## MgCd2Te3 (Cc), Ga substituting for Cd (site 2 of 2), 1 in 12
PBEsol results
remark: doubtful
ΔE_sub: 0.94 eV

## CsRb₃Sr₄Sb₄ (I4mm)
PBEsol results
ΔE_f: -0.78 eV/atom